Compound; Space group; Case; Method; Remark; Result; experiment
Ag1 Br6 Cs2 Lu1; #225; -; PBEsol; without LO-TO splitting; highest-frequency Γ mode without LO–TO splitting 187 1/cm; -
Bi1 F1 O1; #166; on the lattice of ErOF; PBEsol; -; calculated electronic band gap 2.61 eV; unstrained Bi1 F1 O1 (P4/nmm): band gap = 3.64 eV
BeHgZnS3; Imm2; -1.5% biaxial strain in the (100) plane; r2SCAN+D4; -; "E_strain 4.028 meV per atom; mean in-plane stress σ_∥ (positive = tensile) -2.228 GPa"; -
Cd1 Se1; #152; -; AM05; -; D(E) averaged from about 0.2 eV below to about 0.2 eV above E_F 0.013 states/eV per atom; -
Cu1 Ti2 Zn1; #139; -; PBEsol; -; "C44 97.71 GPa; direction-averaged Drude plasma frequency 5.755 eV; ω_p (basal plane) 6.269 eV; ω_p ∥ c 4.558 eV; ⟨ρλ⟩ (orientational average) 6.289 10⁻¹⁶ Ω m²; (ρλ)_ab 5.183 10⁻¹⁶ Ω m²"; -
ordered Mg0.6Zn0.4Se; #119; +2% uniaxial strain along [110]; r2SCAN; -; "lattice constant a 4.139 Å; lattice constant c 29.10 Å; theoretical density 3.988 g cm⁻³; avg. NN distance r_NN 2.522 Å; shortest Se–neighbor distance in the first coordination shell 2.477 Å; largest Se–ligand distance in the first coordination shell 2.567 Å"; -
α-B; -; at 2.5 GPa; r2SCAN; -; "C33 645.5 GPa; C44 223.6 GPa; Poisson's ratio ν_H in the Hill approximation 0.138; longitudinal wave velocity of the polycrystalline aggregate 14.27 km s⁻¹; S-wave velocity of the polycrystalline material 9.249 km s⁻¹; Debye temperature from elastic constants 1568 K"; B (phase not stated) at ambient pressure: Poisson's ratio = 0.2, longitudinal speed of sound = 14.2 km/s (ceramic, ultrasonic velocity), transverse speed of sound = 9 km/s, Debye temperature = 1250 K (approximate value)
Ca1 O6 P2 Pd1; #146; -; WC; -; average volume per atom 13.6 A^3/atom; -